Simulation summary

r2SCAN predicts that tetragonal MnRhPtGa (I-4m2, No. 119) has a mean atomic volume of 14.1 Å³ per atom.